Computed values

When Na2Mn(SO4)F2 in C2/c (element: Na, temperature: 600, vacancies: 2) is calculated with PET-OMat, by classical dynamics (remark: perhaps an upper limit), the log10 of Na's tracer diffusion coefficient (or its upper limit) at 600 K with 2% of its sites empty, in dynamics under a universal potential is -6.08 cm²/s. When Na2O2 in P-62m (element: Na, temperature: 600, vacancies: 2) is calculated with PET-MAD, by classical dynamics (remark: an upper limit), the log10 of Na's tracer diffusion coefficient (or its upper limit) at 600 K with 2% of its sites empty, in dynamics under a universal potential is -7.05 cm²/s and the log10 of Na's ionic conductivity (or its upper limit) at 600 K with 2% of its sites empty, in dynamics under a universal potential is -1.82 S/cm.